Calculated properties

Q: What does binary-encounter-Bethe (BEB) theory on Hartree-Fock orbitals with an ωB97M-V threshold give for gaseous BF3(NHMe2) (name: (dimethylamine)trifluoroboron) (remark: not checked against measurements; its ionization threshold is unsure)?
A: The peak value of the total electron ionisation cross-section Q_ion is 11.2 Å² and the electron energy at the ionization cross section maximum is 101 eV.

Q: What does LC-ωPBE-D3(BJ)/SMD//B3LYP-D4 give for the aqueous cleavage of the Si-O bond of Si(OH)-O at a corner of the cube Si8O12, whose other corners bear H (a cluster model of SiO2) by HF with H3O⁺ (1 M pre-complexed etchant, +3 explicit H2O, associative route) (remark: this method missed its lab check)?
A: The ΔG‡ at 25 °C (maximum rise in G from the reactants or any prior minimum) is 86.5 kJ mol⁻¹ and the log10(k_Eyring/s⁻¹) per bond at 25 °C with 1 mol/L pre-associated etchant is -2.4.

Q: What does r2SCAN-D4/SMD//B3LYP-D4 with no outer waters give for the aqueous conversion of [VO(C2HO4)(OH)(H2O)2]⁺ (distorted octahedral, singlet, ligand bound by 2 carboxyl O, protonated at carboxyl O) to [VO2(C2H2O4)(H2O)3]⁺ (octahedral, singlet, ligand bound by 1 carboxyl O, protonated at carboxyl O ×2) (balanced by liquid water; ligand, in any protonation state: oxalate) (remark: not checked against measurements)?
A: The standard Gibbs free energy change at 25 °C is 11.3 kJ mol⁻¹.

Q: What does r2SCAN+rVV10 give for HCl/α-quartz SiO₂(0001), geminal silanol density 9.7 nm⁻² (0.70 intact molecules per nm²) (remark: this method missed its lab check)?
A: The adsorption energy E_ads (negative = exothermic) is -0.31 eV.

Q: What does r2SCAN-D4/SMD//B3LYP-D4 give for the aqueous reaction of HF plus H₃O⁺ with SiF₃-OB(OH)₂ (a cluster representing borosilicate glass) that breaks the Si-O bond (1 M pre-complexed etchant, +3 explicit H2O, associative route) (remark: this method missed its lab check)?
A: The ΔGRC relative to isolated reactants (T = 25 °C) is 29.0 kJ mol⁻¹, the Gibbs free energy of the first transition state (Si-F bond formation and H transfer) relative to the separated reactants at 25 °C is 42.2 kJ mol⁻¹, the relative Gibbs energy of intermediate 1 (adduct, 25 °C, separated reactants = 0) is 10.0 kJ mol⁻¹, the ΔG of the second intermediate vs. separated reactants (adduct, 25 °C) is 15.2 kJ mol⁻¹, the Gibbs free energy of TS3 (Si-O bond cleavage) relative to the separated reactants at 25 °C is 22.4 kJ mol⁻¹ and the free energy of the product complex with respect to the isolated reactants at 25 °C is 14.2 kJ mol⁻¹.

Task: estimate the rev-vdW-DF2//r2SCAN+rVV10 result for the reaction SiH3CH3(g) → SiH2CH3* + H* (dissociative adsorption) at the two atoms of one dimer (bare Si and bare Si) on clean Si(001)-(2×1) surface with one Sb substituted just below the reaction site (surface cell area 2.36 nm²) (remark: not checked against measurements).
Answer: E_ads before reaction (negative = bound) -0.46 eV and energy of the product relative to the separated reactants -1.90 eV

Task: estimate the a collision-limit estimate on ωB97M(2)//PBE0-D3(BJ) result for the gas-phase reaction [NbH5]2 → 2 NbH5 (remark: not checked against measurements).
Answer: common logarithm of an upper bound on the high-pressure-limit rate constant in s⁻¹ at 200 °C -14.1, common logarithm of an upper bound on the high-pressure-limit rate constant in s⁻¹ at 300 °C -8.3 and common logarithm of an upper bound on the high-pressure-limit rate constant in s⁻¹ at 400 °C -4.3

Task: estimate the PBEsol on HSE06 geometries result for titanium at an interstitial site in 4H-silicon carbide (space group No. 186) (4H polytype, charge +2, spin 1, about C3v symmetry, nucleus: C with 4 Si at 1.78 to 1.90 Å, 3.99 Å from the atom with the most spin, mean of 3 alike).
Answer: carbon-13 contact hyperfine coupling 5.06 MHz, dipolar part of the ¹³C hyperfine interaction, (A∥ − A_iso)/2 0.72 MHz and net spin within the atom's Voronoi cell 0.009 electrons

Task: estimate the HSE06 on r2SCAN geometries result for a Zn atom (bonded to 4 O at 1.99 to 2.02 Å) in amorphous InGaZnO4 (defect-free, quenched sample 7) (remark: such values missed their lab check; a learned potential made the glass).
Answer: nuclear quadrupole coupling constant C_Q of ⁶⁷Zn 15.1 MHz

Task: estimate the r2SCAN meta-GGA result for a freestanding (111) thin film (t = 1.76 nm) of rhodium metal (space group No. 225) (8-atomic-layer slab, ordered O adsorption on the top side at a coverage of 8 × 10¹⁴ atoms/cm², conduction along [12̄1] at 300 K) (remark: not checked against measurements; magnetic here, unlike the bulk, perhaps spuriously; functionals differ widely on its moments).
Answer: conductance per unit width in the ballistic limit 35.3 G₀/nm, ballistic electrical conductance divided by cross-section area 1.56 ×10¹⁵ S/m², ratio of ballistic conductance per cross-sectional area to that of the bulk 0.674, conductivity ratio σ/σ_bulk assuming equal, constant relaxation times 0.488 and majority-spin ballistic conductance fraction G_maj/(G_maj + G_min) 50 %

Task: estimate the r2SCAN meta-GGA result for a substitutional phosphorus dopant paired with hydrogen at an interstitial site in diamond-cubic germanium (space group No. 227) (at the measured lattice, charge 0, C3v symmetry, atom: the defect's H, with 1 Ge as neighbours) (remark: the structure may be metastable in r2SCAN).
Answer: ωE (stiffest axis, all other atoms clamped) 1756 1/cm, single-atom vibrational frequency along the axis of intermediate stiffness with all other atoms frozen 770 1/cm and lowest principal Einstein frequency of the atom with the rest of the lattice held fixed 769 1/cm

Q: What does HSE06 hybrid DFT give for interstitial H atom in the vicinity of the a-Al₂O₃/a-InGaZn₄O₇ interface (0.8 Å from interface 1 in a-Al₂O₃, bonded to 1 O for q = +1 and to 1 Ga for q = -1) (remark: one site in one model; one charge is only metastable; includes a wider rearrangement of the stack; this method missed its lab check; includes rebonding)?
A: The 1D configuration coordinate offset ΔQ, charge states +1/-1 is 40.3 amu^½ Å.

Task: estimate the PBE0-D3(BJ)/SMD//B3LYP-D4 result for aqueous Si-Si hydrolysis in SiGe modeled as the Si(GeH₃)₂(OH)-SiH₃ cluster (microsolvated by 3 additional waters, in pure water, direct adduct-free channel) (remark: this method missed its lab check).
Answer: ΔGRC relative to isolated reactants (T = 25 °C) 7.9 kJ mol⁻¹, ΔG(TS1) vs. separated reactants (Si-O forms, Si-Si breaks, H transfer, 25 °C) 104.7 kJ mol⁻¹, Gibbs free energy of the intermediate (bond cleaved, new group on the central atom) relative to the separated reactants at 25 °C 92.2 kJ mol⁻¹, ΔG‡(TS2, H transfer) measured from the separated reactants at 25 °C 93.2 kJ mol⁻¹ and free energy of the product complex with respect to the isolated reactants at 25 °C -54.9 kJ mol⁻¹

Task: estimate the scalar-relativistic LDA result for the isolated neutral In–Hf diatomic system (ΔE = E_pair − ΣE_atom, lowest electronic state identified) (remark: not checked against measurements).
Answer: E_int at R = 0.4 Å 7855.8 eV, E_int at R = 0.45 Å 5409.9 eV, E_int at R = 0.5 Å 3820.0 eV, E_int at R = 0.6 Å 2058.5 eV, E_int at R = 0.7 Å 1174.9 eV and E_int at R = 0.8 Å 686.9 eV

Task: estimate the PBE0-D3(BJ)//ωB97X-D3(BJ) result for the gas-phase dissociative electron attachment e⁻ + ScFCl2 → ScFCl + Cl⁻ (remark: not checked against measurements).
Answer: thermodynamic threshold (T = 0 K) 1.64 eV

Task: estimate the RPBE//r2SCAN+rVV10 result for an initially bare In₂O₃(111) slab in the bixbyite structure with 1.7 O/nm² removed and 2 F added in place of each (surface unit cell of 1.78 nm²).
Answer: vacuum level shift relative to the unmodified surface, referenced to the electrostatic potential deep in the slab 0.44 eV

Task: estimate the r2SCAN+rVV10 result for Ruddlesden-Popper Sr4Ti3O10 ((001) film at 0% biaxial strain, space group Cmce, the ideal Ruddlesden-Popper cell's axes a ≤ b) (remark: this method missed its lab check; its symmetry isn't settled; r2SCAN+rVV10 missed a lab check of how strain shifts anatase's soft mode).
Answer: frequency of the soft mode polarized along a 72 1/cm, soft-mode frequency along the b axis 72 1/cm, soft-mode frequency ωs in the c direction 181 1/cm, soft-mode fraction of the ionic dielectric tensor component ε_ion,aa 0.25, relative weight of the soft mode in the phonon part of the permittivity (E ∥ b) 0.25 and fraction of the c-axis ionic permittivity due to the soft mode 0.30

Task: estimate the GGA-PBEsol result for an O vacancy in a TiN(111)/orthorhombic Hf₀.₅Zr₀.₅O₂/TiN(111) stack with 5.6 extra O atoms per nm² (site coordinated to 2 Hf and 3 Ti, 1.5 Å from the electrode's surface plane at interface 1, 6.3×10¹³ cm⁻²) (remark: one site in one model; the defect moves or rebonds away from this site; the oxide holds a little charge at the Fermi level; only its sign was checked against measurements).
Answer: change in electron barrier height, ΔΦB,n (positive = higher EWF) 0.09 eV

Task: estimate the HSE06 hybrid DFT result for hafnium-site tungsten paired with a hafnium-site vacancy in baddeleyite-type hafnia (most favourable atomic arrangement for each defect charge) (remark: the supercell may bias an open shell's anisotropy; it may have changed its form; not checked against measurements).
Answer: strain-induced shift in formation energy under -2% in-plane biaxial strain on (001), q = -3, EF = E_VBM 239 meV

Q: What does r2SCAN-D4/SMD//B3LYP-D4 give for the rupture of the Ge–H bond in GeH₂(GeH₃)-H (a cluster representing germanium) on reaction with OH⁻ in aqueous medium (3 additional explicit H₂O, etchant at 1 mol L⁻¹, alternative pathway (direct, no adduct) rather than the lowest found) (remark: this method missed its lab check; ωB97M-V's barriers for Ge and SiGe are far above those from measured etch rates)?
A: The ΔG‡ at 25 °C (maximum rise in G from the reactants or any prior minimum) is 122.7 kJ mol⁻¹.

Task: estimate the rev-vdW-DF2 with HSE06 band edges result for silver at an interstitial site in h-boron nitride (using elemental reference phases for the atomic chemical potentials) (remark: a lower state may be missing; not checked against measurements).
Answer: defect formation energy with EF halfway between the VBM and CBM 3.84 eV and favored charge state for the Fermi level at the gap center 1 e

Q: What does ωB97M-V/C-PCM//B3LYP-D4 give for the aqueous oxidation of the Si-H bond of Si(SiH3)(NH2)(OH)-H (a cluster model of silicon with nitrogen) by HO2⁻ (3 additional explicit water molecules, 1 M etchant, stepwise oxidation) (remark: this method missed its lab check; the change with temperature is unreliable; probably overstates the barrier, as another protonated group would leave first; probably too high, as this functional overestimates saddles with a long O-O bond)?
A: The log10 of the reaction rate per bond in 1/s from the Eyring equation at 80 °C with 1 M etchant is 4.9.

Q: What does HSE06-D3//r2SCAN+rVV10 give for AlEt3 adsorbed on Si0.5Ge0.5(100)-(2×1), with one H on each dimer atom (coverage 0.82 per nm², reacted: split into AlC4H10 (on Ge) and C2H5 (on Si), 1 Al-C bond opened) (remark: not checked against measurements; one random arrangement of the alloy; counts from the monomer, though the vapour can be largely dimers; other products may be lower)?
A: The energy of reactive adsorption from the gas phase, negative for exothermic adsorption is -1.17 eV.

Q: What does rev-vdW-DF2 give for the elementary step CH₃N(CH)CH* + * → CH₃NCH* + CH* on Mo(110) (remark: not checked against measurements)?
A: The reaction energy at infinite separation of the adsorbed species is -1.59 eV.

Task: estimate the ωB97X-D3(BJ) result for gaseous c-C3F6O⁺ (doublet, rearranged, cation of: hexafluoropropylene oxide).
Answer: zero-point vibrational energy (ZPVE) 1.069 eV

Task: estimate the r2SCAN + a Boltzmann size-effect model result for epsilon-SnCu₃ (space group No. 59) (upper face (100), I parallel to the (100) plane and ⊥ [001], single grain, diffuse surfaces (p = 0), lattice parameters with a less than b) (remark: not checked against measurements; its bulk resistivity comes from a calculation that missed its lab check).
Answer: 295 K resistivity of a square nanowire, 5 nm × 5 nm cross-section 22.9 μΩ cm, 295 K resistivity of a square nanowire, 10 nm × 10 nm cross-section 14.6 μΩ cm and 295 K resistivity of a square nanowire, 20 nm × 20 nm cross-section 10.3 μΩ cm

Task: estimate the HSE06-D3(BJ)//r2SCAN+rVV10 result for the reaction La* + CH3OH(g) → La(OCH3)* + H* (on O) at a top La atom (originally bonded to 6 O) on clean hexagonal La₂O₃(0001) surface (surface unit cell of 1.20 nm²) (remark: not checked against measurements).
Answer: ligand-uptake reaction energy -1.11 eV

Q: What does scalar-relativistic Hartree-Fock give for an isolated pair of neutral Au and Tl atoms (lowest electronic state found, spin-unrestricted) (remark: unlike r2SCAN's)?
A: The number of spin-up minus spin-down electrons with the atoms 0.5 Å apart is 2 and the number of spin-up minus spin-down electrons with the atoms 1.6 Å apart is 2.

Task: estimate the optB88-vdW//r2SCAN+rVV10 result for the reaction Ta(NMe2)5 → Ta(NMe2)4* + NMe2* (Ta(NMe2)5 = pentakis(dimethylamido)tantalum) at a full inhibitor layer of acetylacetone (enol) (bound by Hacac → C5H7O2* + ½ H2; 2.7 per nm²), less one molecule per cell, on bare Cu(111) (1.48 nm² cell) (remark: not checked against measurements; the inhibitors move aside, over an unknown barrier).
Answer: reaction energy with the products still adsorbed, referenced to the separated reactants 0.50 eV

Q: What does GGA-PBEsol give for polar o-HfO₂ with 3.12% of the cations replaced by Co and 1.56% of the O sites left vacant as compensation (stress-free, one Hf₃₁CoO₆₃ SQS, monodomain, 1 = long axis, 3 = polarization direction with fluorite as the nonpolar reference) (remark: not checked against measurements)?
A: The C11 is 367 GPa, the C22 is 379 GPa, the C33 is 380 GPa, the C23 is 125 GPa, the C13 is 113 GPa and the C12 is 141 GPa.

Task: estimate the DD-RSH-CAM result for Cl on S's site in 3R-MoS2 (space group R3m) (on the 3a site with 3 Mo neighbours at a mean 2.40 Å) (remark: unreliable, as a larger cell changes the relaxation energy greatly; this method missed its lab check on levels).
Answer: average phonon energy ⟨ħω⟩ for hole trapping at a defect of charge 0 31 meV

Task: estimate the HSE06-D3//r2SCAN+rVV10 result for SbEt3 adsorbed on hydroxylated α-Al2O3(0001), with 15.3 bridging OH per nm² (0.73 intact molecules per nm²) (remark: not checked against measurements).
Answer: adsorption energy E_ads (negative = exothermic) -0.88 eV